First-principles data

formula  case  functional  remark  Ta 4f binding-energy shift without final-state screening, taking the mean line inside the electrode as zero [eV]
a-HfO₂ between two TaN(001) contacts (4.8 extra O/nm²)  model's only Ta atom bonded to four N and two O in the electrode in a stack  PBEsol on r2SCAN geometries  atoms' shifts narrowly missed their lab check; one small model of the interface; the stack has a lower, rebuilt form  1.02
amorphous Al2O3 between TaN(001) electrodes with 4.8 more O per nm²  model's only Ta atom bonded to five N, one O and one Ta in the electrode in a stack  PBEsol on r2SCAN geometries  atoms' shifts narrowly missed their lab check; one small model of the interface; the stack has a lower, rebuilt form  -0.18